Calculated properties

| Compound | System | Theory | Remark | Chemical shift of the O K absorption edge onset vs. the same atom with the defect absent [eV] | ΔE$_{centroid}$ (O K-edge XAS, relative to the same atom without the defect) [eV] |
|---|---|---|---|---|---|
| amorphous phase of InGaZnO$_4$ (3 K/ps quench) | O atom (of a hydroxyl; neighbours Zn at 2.02 Å (which has 4 O), Ga at 2.16 Å (5 O), In at 2.32 Å (6 O); H at 0.991 Å; 0.99 Å from the defect) at interstitial H (charge +1; as a hydroxyl; nearest metals Zn at 2.4 Å, Zn at 2.5 Å, In at 2.6 Å, Ga at 2.9 Å and In at 3.0 Å) | LAK with a full core hole on r2SCAN geometries | such values missed their lab check; a learned potential made the glass; includes a lasting rearrangement of the glass | 1.70 | 0.91 |